With optB88-vdW//rev-vdW-DF2, we obtain for the gas-to-solid reaction forming one Ru(s) from RuF5(g) and 5/3 NH3(g), with 5/6 N2(g) and 5 HF(g) as by-products (remark: this method missed its lab check, putting depositions too far uphill) an electronic energy of reaction of -2.72 eV, a free energy of reaction, ΔGr, at 200 °C and a partial pressure of 1 bar for each gas of -4.81 eV, a free energy of reaction, ΔGr, at 300 °C and a partial pressure of 1 bar for each gas of -5.21 eV and a free energy of reaction, ΔGr, at 400 °C and a partial pressure of 1 bar for each gas of -5.61 eV.
With rev-vdW-DF2, we obtain for the reaction Co(tmeda)Cl2(g) + 3/2 Si2H6(g) → CoSi2(s) + tmeda(g) + SiCl2(g) + 9/2 H2(g) (tmeda: tetramethylethylenediamine) (remark: this method missed its lab check, putting depositions too far uphill) an electronic energy of reaction of -1.56 eV, a free energy of reaction, ΔGr, at 200 °C and a partial pressure of 1 bar for each gas of -3.97 eV, a free energy of reaction, ΔGr, at 300 °C and a partial pressure of 1 bar for each gas of -4.40 eV and a free energy of reaction, ΔGr, at 400 °C and a partial pressure of 1 bar for each gas of -4.85 eV.
Calculations on the reaction 3 Rh(Me-amd)(CO)2(g) + 8 SiH3Cl(g) → Rh3Si4(s) + 3 CH3NCCH2(g) + 4 SiCl2(g) + 3 HCN(g) + 6 CO(g) + 33/2 H2(g) (Me-amd: N,N'-dimethylacetamidinate) with RPBE//rev-vdW-DF2 (remark: this method missed its lab check, putting depositions too far uphill) yield an electronic energy of reaction of 12.88 eV, a free energy of reaction, ΔGr, at 200 °C and a partial pressure of 1 bar for each gas of -2.84 eV, a free energy of reaction, ΔGr, at 300 °C and a partial pressure of 1 bar for each gas of -5.63 eV and a free energy of reaction, ΔGr, at 400 °C and a partial pressure of 1 bar for each gas of -8.44 eV.
Calculations on the reaction MoOCl3(g) + Al(CH3)3(g) → Mo(s) + AlCl3(g) + CO(g) + 1/2 H2(g) + 2 CH4(g) with optB88-vdW//rev-vdW-DF2 (remark: this method missed its lab check, putting depositions too far uphill) yield an electronic energy of reaction of -1.72 eV, a free energy of reaction, ΔGr, at 200 °C and a partial pressure of 1 bar for each gas of -2.94 eV, a free energy of reaction, ΔGr, at 300 °C and a partial pressure of 1 bar for each gas of -3.17 eV and a free energy of reaction, ΔGr, at 400 °C and a partial pressure of 1 bar for each gas of -3.40 eV.
Calculations on the reaction Ir(MeCp)(cod)(g) + 37/2 H2(g) → Ir(s) + 14 CH4(g) (cod: 1,5-cyclooctadiene) with RPBE//rev-vdW-DF2 (remark: this method missed its lab check, putting depositions too far uphill) yield an electronic energy of reaction of -16.85 eV, a free energy of reaction, ΔGr, at 200 °C and a partial pressure of 1 bar for each gas of -12.14 eV, a free energy of reaction, ΔGr, at 300 °C and a partial pressure of 1 bar for each gas of -11.71 eV and a free energy of reaction, ΔGr, at 400 °C and a partial pressure of 1 bar for each gas of -11.22 eV.
Calculations on the reaction Ru(tmm)(CO)3(g) + 6 Al(CH3)3(g) → RuAl6(s) + CH3CCH(g) + 1/2 C2H2(g) + 3 CO(g) + 1/2 H2(g) + 18 CH3(g) (tmm: trimethylenemethane) with rev-vdW-DF2 (remark: this method missed its lab check, putting depositions too far uphill) yield an electronic energy of reaction of 35.07 eV, a free energy of reaction, ΔGr, at 200 °C and a partial pressure of 1 bar for each gas of 22.87 eV, a free energy of reaction, ΔGr, at 300 °C and a partial pressure of 1 bar for each gas of 20.71 eV and a free energy of reaction, ΔGr, at 400 °C and a partial pressure of 1 bar for each gas of 18.58 eV.
Calculations on the reaction Rh(C2H4)2(acac)(g) + 5/2 H2(g) → Rh(s) + 2 C2H4(g) + 2 CO(g) + 3 CH4(g) (acac: acetylacetonate) with optB88-vdW//rev-vdW-DF2 (remark: this method missed its lab check, putting depositions too far uphill) yield an electronic energy of reaction of 0.05 eV, a free energy of reaction, ΔGr, at 200 °C and a partial pressure of 1 bar for each gas of -2.69 eV, a free energy of reaction, ΔGr, at 300 °C and a partial pressure of 1 bar for each gas of -3.26 eV and a free energy of reaction, ΔGr, at 400 °C and a partial pressure of 1 bar for each gas of -3.82 eV.
With RPBE//rev-vdW-DF2, we obtain for the reaction Co(EtCp)2(g) + 5 H2(g) → Co(s) + 7 C2H4(g) (remark: this method missed its lab check, putting depositions too far uphill) an electronic energy of reaction of 0.42 eV, a free energy of reaction, ΔGr, at 200 °C and a partial pressure of 1 bar for each gas of -0.74 eV, a free energy of reaction, ΔGr, at 300 °C and a partial pressure of 1 bar for each gas of -1.08 eV and a free energy of reaction, ΔGr, at 400 °C and a partial pressure of 1 bar for each gas of -1.40 eV.